crystal & system & theory & remark & result \\
\hline
CF₄ on the clean bixbyite Y₂O₃(111) surface & intact molecule, surface coverage 0.52 nm^-2 & r2SCAN+rVV10 & - & Q_Bader(adsorbate), net -0.03 e; adsorption-induced change in vacuum level, ΔE_vac -0.19 eV \\
iPrOH adsorbed on fluorinated rutile SnO2(110), with 4.7 terminal F and 4.7 bridging F per nm² & intact molecule, surface coverage 0.78 nm^-2 & r2SCAN+rVV10 & - & Q_Bader(adsorbate), net 0.15 e; adsorption-induced change in vacuum level, ΔE_vac -1.12 eV \\
H2 adsorbed on Ni-terminated δ-Ni2Si(100) (axes b < a < c) precovered with 2.9 PF3 per nm² & 1.05 nm² cell & rev-vdW-DF2 & - & adsorbate net charge from Bader charge analysis 0.01 e; adsorption-induced work function change -0.08 eV; largest harmonic frequency of the adsorbed species 3007 1/cm \\
MoF adsorbed on Si-terminated Mo3Si(110) precovered with 14.8 Si per nm² & 1.35 nm² cell & rev-vdW-DF2 & the surface itself rearranges; the layer has a lower arrangement that the search missed & adsorbate net charge from Bader charge analysis 0.01 e; adsorption-induced work function change 0.29 eV; largest harmonic frequency of the adsorbed species 594 1/cm \\
CF₂ adsorbed on H-terminated Ge(111), with one H on each top Ge atom & intact molecule, surface coverage 0.80 nm^-2 & r2SCAN+rVV10 & at best metastable, as a reacted form is lower in r2SCAN+rVV10 & Q_Bader(adsorbate), net -0.21 e; adsorption-induced change in vacuum level, ΔE_vac 0.31 eV \\
Ir(CH₂CHCH₂) adsorbed on the AlCl-precovered (5.9 nm⁻²), Al/Ir-terminated IrAl(110) surface & A = 1.02 nm² & rev-vdW-DF2 & an adsorbed state may be short-lived & adsorbate net charge from Bader charge analysis -1.93 e; adsorption-induced work function change -0.22 eV; largest harmonic frequency of the adsorbed species 3108 1/cm \\
BH₂ adsorbed on Ru(0001) precovered with 3.1 Me-amd per nm² & 1.59 nm² cell, Me-amd: N,N'-dimethylacetamidinate & rev-vdW-DF2 & - & adsorbate net charge from Bader charge analysis -0.27 e; adsorption-induced work function change 0.10 eV; largest harmonic frequency of the adsorbed species 2398 1/cm \\
Si₂H₆(ads) on TaSi₂(101̄2) (Si-term., 7.9 CH₃/nm² preadsorbed) & A = 1.53 nm² & rev-vdW-DF2 & the surface itself rearranges; an adsorbed state may be short-lived; it may split as it lands; the layer has a lower arrangement that the search missed & adsorbate net charge from Bader charge analysis 0.00 e; adsorption-induced work function change 0.04 eV; largest harmonic frequency of the adsorbed species 2167 1/cm \\
Ir(C₂H₄)₂(acac) adsorbed on the (111) facet of iridium precovered with 5.6 CO per square nanometre & 1.61 nm² cell, acac: acetylacetonate & rev-vdW-DF2 & - & adsorbate net charge from Bader charge analysis 0.22 e; adsorption-induced work function change -0.98 eV; largest harmonic frequency of the adsorbed species 3126 1/cm \\
aniline adsorbed on AlN(0001), with three F for every four top Al atoms & coverage 1.00 per nm², intact & r2SCAN+rVV10 & the slab has an unscreened polarization field; a bond of the surface opens & Q_Bader(adsorbate), net 0.12 e; adsorption-induced change in vacuum level, ΔE_vac -0.31 eV \\
CF₂ on fluorinated α-Al₂O₃(0001), terminal F density 5.1 nm⁻², bridging F density 5.1 nm⁻² & intact molecule, surface coverage 0.73 nm^-2 & r2SCAN+rVV10 & - & Q_Bader(adsorbate), net 0.00 e; adsorption-induced change in vacuum level, ΔE_vac -0.74 eV \\
TaCl₅/monolayer WSe₂, freestanding & intact molecule, surface coverage 0.66 nm^-2 & r2SCAN+rVV10 & - & Q_Bader(adsorbate), net -0.05 e; adsorption-induced change in vacuum level, ΔE_vac -0.11 eV \\